Simulation summary

HfNbN₂ (space group P-3m1), on the lattice of HfZrN2 / LDA (VWN) / density of states within about 0.2 eV of the Fermi level 0.254 states/eV per atom